compound  case  method  remark  ionization potential (IP) [eV]
GeSe (germanium monoselenide)  free-standing 2D crystal, +3% biaxial strain in its plane  DFT-LDA  -  4.90
InSbS3  sheet, on the lattice of BiSbS3  rSCAN  doubtful  6.61
GeBi2Te4  free-standing 2D crystal  DFT (PBE)  doubtful  5.26
indium gallium sulfide (InGaS2)  free-standing 2D crystal  HSE06@PBE  doubtful  6.99
SnSe (tin(II) selenide)  free-standing 2D crystal, +1.5% biaxial strain in its plane  r2SCAN meta-GGA  doubtful: it relaxed to a cell whose proportions differ from the given one's by over 8%  4.90
TiBr3 (titanium tribromide)  free-standing 2D crystal  HSE06 hybrid DFT  -  6.78
WMoS4  sheet, +1% biaxial strain in its plane  DFT (PBE)  -  5.75
hafnium zirconium sulfide (HfZrS4)  free-standing 2D crystal, +2.4% uniaxial strain along a shortest lattice vector  DFT (PBE)  -  6.46